| crystal | space group | case | method | result |
|---|---|---|---|---|
| monoclinic Zr2TaNb3N6 | Pm | P substituting for N (P_N) (next to 3 Nb and 3 Zr), 1-in-12 replacement | r2SCAN | a-axis length 3.071 Å; b lattice parameter 5.637 Å; c 8.157 Å; ⟨dNN⟩ (dopant site, 6-fold coordination) 2.403 Å; atomic volume change ΔΩ/Ω0 4.440 % |
| CaIrB | C2/m | - | r2SCAN | a-axis length 6.990 Å; b lattice parameter 8.902 Å; c 6.920 Å; ρ 7.500 g/cm3; average distance from each atom to its closest neighbor 2.336 Å; β angle of the conventional unit cell 90.61 degrees |
| trigonal Pb2SnSe2Te | P-3m1 | I substituting for Te (I_Te), 1-in-4 replacement | r2SCAN | a-axis length 4.455 Å; c 10.75 Å; ⟨dNN⟩ (dopant site, 6-fold coordination) 3.369 Å; atomic volume change ΔΩ/Ω0 1.099 % |
| trigonal ZrIrAs | P31m | Si substituting for As (Si_As) (next to 3 Ir and 6 Zr), 1-in-9 replacement | r2SCAN | a-axis length 6.571 Å; c 4.007 Å; ⟨dNN⟩ (dopant site, 9-fold coordination) 2.667 Å; atomic volume change ΔΩ/Ω0 -0.371 % |
| tetragonal TaPd9Ga2 | P4/mmm | - | r2SCAN | a-axis length 3.911 Å; c 11.66 Å |
| Sc8ZrN6 | R-3 | O substituting for N, 5.56% O | r2SCAN | a-axis length 5.574 Å; c 23.74 Å; ⟨dNN⟩ (dopant site, 6-fold coordination) 2.267 Å; atomic volume change ΔΩ/Ω0 -0.190 % |
| CaTi2O4-type magnesium aluminate | - | Mn substituting for Mg (Mn_Mg), 1-in-6 replacement | HSE06 | a-axis length 2.781 Å; b lattice parameter 9.181 Å; c 9.385 Å; ⟨dNN⟩ (dopant site, 6-fold coordination) 2.179 Å; atomic volume change ΔΩ/Ω0 0.843 % |
| fergusonite yttrium niobate | C2/c | Ag substituting for Y (Ag_Y), 1-in-8 replacement | HSE06 | a-axis length 6.950 Å; b lattice parameter 11.03 Å; c 5.043 Å; ⟨dNN⟩ (dopant site, 8-fold coordination) 2.436 Å; atomic volume change ΔΩ/Ω0 -0.052 % |
| K2GeSe3 | P-1 | rubidium-for-potassium substitution (site 1 of 2), 1-in-12 replacement | r2SCAN | a-axis length 6.924 Å; b lattice parameter 7.489 Å; c 8.639 Å; ⟨dNN⟩ (dopant site, 6-fold coordination) 3.467 Å; atomic volume change ΔΩ/Ω0 0.775 % |
| orthorhombic MgZnHg2Te4 | Fmm2 | - | PBEsol | a-axis length 9.068 Å; b lattice parameter 9.070 Å; c 12.64 Å; ρ 6.394 g/cm3; average distance from each atom to its closest neighbor 2.701 Å; average distance from Hg to its 4 nearest neighbors 2.816 Å |
| low-temperature monoclinic bismuth phosphate | - | Si substituting for P (Si_P), 1-in-4 replacement | r2SCAN | a-axis length 6.525 Å; b lattice parameter 7.006 Å; c 8.128 Å; ⟨dNN⟩ (dopant site, 4-fold coordination) 1.634 Å; atomic volume change ΔΩ/Ω0 0.589 % |
| Na3Mg2BiO6 | C2/m | Ca substituting for Na (site 1 of 2), 1 in 12 | r2SCAN | a-axis length 5.454 Å; b lattice parameter 9.468 Å; c 5.700 Å; ⟨dNN⟩ (dopant site, 6-fold coordination) 2.355 Å; atomic volume change ΔΩ/Ω0 1.325 % |